Simulation summary

r²SCAN+rVV10 predicts that PbGeS2 [P21] has a mass per unit volume of 5.93 g/cm^3 and a cohesive energy (E_coh) of 3.80 eV atom⁻¹. r2SCAN gives the (001) face of Th-Ru-Al compound Th2Ru2Al [Immm] a surface formation energy of 1.34 J/m². r2SCAN predicts that monoclinic Li2SnO3 [C2/c] has an atomic volume of 9.9 Å^3/atom. r²SCAN+rVV10 gives β-zirconium nitride iodide a total magnetic moment per atom of 0.00 μB/atom. r2SCAN predicts that strontium mercury fluoride (SrHg2F6) [Immm] has a heat of formation of -2.49 eV atom⁻¹. HSE06 gives chalcopyrite copper gallium telluride a calculated Eg of 1.33 eV. Measurements on it find a band gap of 1.23 eV (chalcopyrite). RPBE gives the (110) face of Ni-Cu-Be compound NiCuBe2 [Fm-3m] a Cl adsorption energy (RPBE) of -0.98 eV, an OH adsorption energy (RPBE) of -0.58 eV and an E_ads(Cl) − E_ads(OH) (RPBE) of -0.40 eV. PBE predicts that BaTaN2 [R-3m] has a heat of formation of -0.85 eV atom⁻¹.